First-principles data

crystal; space group; functional; C44 [GPa]; Poisson's ratio (Hill); longitudinal sound speed in the polycrystalline material [km/s]; aggregate shear-wave velocity VS [km/s]; Debye temperature ΘD from the average sound velocity [K]
ordered Hg0.5Zn0.5Se; R3m, no. 160; Stillinger-Weber (force field); 17.46; 0.331; 3.572; 1.795; 204.3